PBEsol predicts that nitratine (NaNO3) (at p = 2 GPa) (remark: doubtful) has a directionally averaged hole effective mass (harmonic mean) of 6.520 m_0.
PBEsol predicts that Lu2ScInN4 in I-4m2 (-0.75% biaxial strain in the (110) plane) has an E_strain of 2.049 meV/atom and an average of the two in-plane principal stresses (tension taken as positive) of -3.157 GPa.
When AlP (zincblende, F-43m) at ambient pressure is measured, the smallest direct gap is 3.62 eV (300 K, excitonic gap, photoluminescence). HSE06@PBE predicts that AlP in R-3m (at p = 12 GPa) has a theoretical minimum direct band gap of 1.178 eV.
WC gives ordered PtGe0.125Si0.875 in Pm a near-Fermi-level density of states (DOS, window half-width ≈ 0.4 eV) of 0.255 states/eV per atom.